At the r²SCAN level, an O atom (bonded to 2 In, 1 Ga and 1 Zn; 3.78 Å from the defect) at interstitial H (charge -1; as a hydroxyl; nearest metals Zn at 2.4 Å, Zn at 2.4 Å, Zn at 2.5 Å, Zn at 2.5 Å and Ga at 2.6 Å) in amorphous InGaZnO4 of low density (4.75 g/cm³) (remark: such values missed their lab check; a learned potential made the glass; it may ionize in a larger cell; metals trap two of the electrons, and in HSE06 such forms are almost never as stable as charge +1; the sign means little, as η is near 1) shows a ¹⁷O NMR quadrupolar coupling parameter C_Q of 3.89 MHz and an asymmetry parameter of the nuclear quadrupole interaction of 0.94.